r2SCAN+rVV10 gives a loss peak (mostly the O-H stretch of OH bonded to Hf) in the infrared difference spectrum (after less before, reacting groups only, field normal to the surface, 20 cm-1 line width) of the step O-H* + HfCl4 → O-HfCl3* + HCl on hydroxylated m-HfO2(-111) (2.3 terminal OH and 2.3 μ-OH per nm²) (1.3 nm² cell) (remark: not checked against measurements; the product may have lower forms) a decrease in IR intensity per cell (single-line equivalent, matched by peak height) of 12 km/mol.
r2SCAN+rVV10 predicts that a loss peak (mostly the N-H stretch of hydrogen-bonded NH2 bonded to two Si; the higher in wavenumber of 2 such) in the infrared difference spectrum (after less before, reacting groups only, field normal to the surface, 20 cm-1 line width) of the step N-MoCl4* + NH3 → N-MoCl3(NH2)* + HCl (earlier: MoCl5 binds at N-H and loses Cl as HCl; one surface proton had also moved) on β-Si3N4(0001) with 6.0 NH2 and 6.0 NH per nm² (1.5 nm² cell) (remark: not checked against measurements; the product may have lower forms) has a decrease in IR intensity per cell (single-line equivalent, matched by peak height) of 93 km/mol.